Calculated properties

Crystal & Space group & Functional & Average volume per atom [A^3/atom] \\
\hline
Ga₃SbS₄ & I4/mmm & SevenNet-0 (machine-learned potential) & 21 \\